Calculated properties

- C₈H₁₂F₆N₃P (P1̄): r²SCAN+rVV10 EFG Vzz (P) -0.154 ×10²¹ V/m², P-site field-gradient asymmetry parameter 0.18